DFT (r2SCAN) predicts that CaAu11In intermetallic (C2/m, #12) has a volume of 19.4 Å³ per atom.
r2SCAN+rVV10 predicts that RbAgHg2Br6 (C2/c) has a volume of 34.4 Å³ per atom.
DFT (r2SCAN) gives La2Pd3SnGe4 (lanthanum palladium tin germanide) (P-4m2, #115) a volume of 20.5 Å³ per atom.
DFT (r2SCAN) gives K4IO5 (I4, #79) a volume of 17.9 Å³ per atom.